Computed values

r2SCAN+rVV10 gives Pt(111) on BaF2(111) (fluorite structure) an interfacial distance of 2.30 Å.

r2SCAN+rVV10 gives CuAu(101) on TiO2(101) (anatase structure) an interfacial distance of 2.16 Å.

r2SCAN+rVV10 predicts that Co (0001)/wurtzite-structured BeO (101̄0) has an interfacial distance of 2.26 Å.

r2SCAN+rVV10 predicts that Ni (111)/orthorhombic perovskite-structured NaTaO₃ (120) has an interfacial distance of 1.32 Å.

r2SCAN+rVV10 gives Au (111)/B-type pentoxide-structured Nb₂O₅ (100) an interfacial distance of 2.50 Å.

r2SCAN+rVV10 predicts that Pd(001) on Sc2Si2O7(110) (thortveitite structure) has an interfacial distance of 1.93 Å.

r2SCAN+rVV10 predicts that Tl (0001)/antifluorite-structured Li₂O (111) has an interfacial distance of 2.82 Å.

r2SCAN+rVV10 predicts that Cr(110) on LaPO4(010) (monazite structure) has an interfacial distance of 1.59 Å.

r2SCAN+rVV10 gives Ni (001)/fluorite-structured BaF₂ (111) an interfacial distance of 2.09 Å.

r2SCAN+rVV10 gives Au(111) on TeO2(100) (paratellurite structure) an interfacial distance of 2.88 Å.

r2SCAN+rVV10 predicts that Fe (110)/B-type pentoxide-structured Nb₂O₅ (111) has an interfacial distance of 1.41 Å.

r2SCAN+rVV10 predicts that Al(111) on SiC(10−10) (4H structure) has an interfacial distance of 1.76 Å.

r2SCAN+rVV10 predicts that CoAl (110)/rock salt-structured TiC (110) has an interfacial distance of 1.41 Å.

r2SCAN+rVV10 predicts that Au (111)/zircon-structured HfSiO₄ (100) has an interfacial distance of 2.23 Å.

r2SCAN+rVV10 gives Nb (110)/fluorite-structured BaF₂ (110) an interfacial distance of 2.22 Å.

r2SCAN+rVV10 predicts that Pd(111) on Sr-ended SrHfO3(010) (orthorhombic perovskite structure) has an interfacial distance of 2.35 Å.

r2SCAN+rVV10 gives Bi (0001)/HfO₂ (101) (tetragonal zirconia type) an interfacial distance of 2.55 Å.

r2SCAN+rVV10 predicts that Cu(111) on Li2O(111) (antifluorite structure) has an interfacial distance of 2.51 Å.

r2SCAN+rVV10 gives Cd (0001)/Si₃N₄ (101̄0) (β-silicon nitride type) an interfacial distance of 2.21 Å.

r2SCAN+rVV10 gives Mg (0001)/Ta-terminated TaN (0001) (ε-TaN type) an interfacial distance of 2.26 Å.

r2SCAN+rVV10 predicts that Zn(0001) on CaWO4(001) (scheelite structure) has an interfacial distance of 2.71 Å.

r2SCAN+rVV10 gives Ta(110) on ZrO2(−111) (baddeleyite structure) an interfacial distance of 1.41 Å.

r2SCAN+rVV10 gives Os(0001) on TiC(110) (rock salt structure) an interfacial distance of 1.48 Å.

r2SCAN+rVV10 gives CuZn (110)/zircon-structured YVO₄ (110) an interfacial distance of 2.03 Å.

r2SCAN+rVV10 predicts that Nb (110)/FeB-structured TiSi (001) has an interfacial distance of 1.83 Å.

r2SCAN+rVV10 gives Al₃Sc (111)/rock salt-structured NaF (110) an interfacial distance of 2.24 Å.

r2SCAN+rVV10 gives Ag(111) on Ga2O3(010) (β-gallia structure) an interfacial distance of 2.14 Å.

r2SCAN+rVV10 predicts that Fe(110) on SrSnO3(001) (orthorhombic perovskite structure) (remark: the interface didn't stay intact) has an interfacial distance of 1.25 Å.

r2SCAN+rVV10 predicts that Co (0001)/GeO₂ (110) (rutile type) has an interfacial distance of 1.93 Å.

r2SCAN+rVV10 gives CuZn (110)/zircon-structured YPO₄ (100) an interfacial distance of 2.12 Å.

r2SCAN+rVV10 gives Pt₃Sn (111)/HfO₂ (210) (polar orthorhombic hafnia type) an interfacial distance of 2.07 Å.

r2SCAN+rVV10 predicts that Ga (010)/zircon-structured ZrSiO₄ (101) has an interfacial distance of 2.46 Å.